orthorhombic lead zirconate (001)/cubic strontium zirconate (100) stack by r2SCAN+rVV10 => work of separation W_sep 2.83 J m-2, shortest distance across the interface 2.07 Å, interface dipole potential 1.50 eV
Fm-3m CaF2(110) on P-31m SrSb2O6(11-20) by r2SCAN+rVV10 => work of separation W_sep 0.903 J m-2, shortest distance across the interface 2.00 Å, interface dipole potential -1.90 eV